DFT results

We ran r2SCAN on Ba2AgInO4 in #127 and found that its formation enthalpy is -2.06 eV/atom.

When ScPd2Al3 in #191 is calculated with r2SCAN, the formation enthalpy is -0.80 eV/atom.

We ran r2SCAN on ZrNb2C2 in #71 and found that its formation enthalpy is -0.74 eV/atom.

When Hf3N in #182 is calculated with r2SCAN+rVV10, the formation enthalpy is -1.09 eV/atom.

We ran r2SCAN on CaRh2Ge2 in I4/mmm and found that its formation enthalpy is -0.87 eV/atom.

When cubic InN is calculated with r2SCAN, the formation enthalpy is -0.09 eV/atom. Experiment gives InN (P63mc) a formation enthalpy of -17 kJ/mol.

When Cs2TeO3 in #150 is calculated with r2SCAN+rVV10, the formation enthalpy is -1.67 eV/atom.

When Bi2MoO6 in Pca21 is calculated with r2SCANh, the formation enthalpy is -1.70 eV/atom.